Calculated properties

Within PBEsol on HSE06 geometries, interstitial H (charge -1; 0.1 Å into the Si0.75Ge0.25 from the interface; nearest its centre are H at 0.0 Å, Si at 1.5 Å and O at 2.3 Å) in a stack of SiO2/Si0.75Ge0.25(110) strained to Si (remark: atoms' shifts narrowly missed their lab check; one small model of the interface) is found to have a defect-induced initial-state ΔEB(Si 2p) for one atom at a distance of 3.2 Å from the defect center of -0.40 eV, a defect-induced initial-state ΔEB(O 1s) for one atom at a distance of 3.2 Å from the defect center of -0.25 eV, a defect-induced initial-state ΔEB(O 1s) for one atom at a distance of 3.3 Å from the defect center of -0.22 eV, a change in Si 2p binding energy on introducing the defect (initial-state model, single atom, lower in value of 2 kinds of site 3.4 Å from the defect centre) of -0.62 eV, a defect-induced Si 2p BE shift without final-state effects (one atom 3.4 Å from the defect center, higher signed value of the 2 site types there) of -0.21 eV and a defect-induced initial-state ΔEB(O 1s) for one atom at a distance of 3.6 Å from the defect center of -0.33 eV.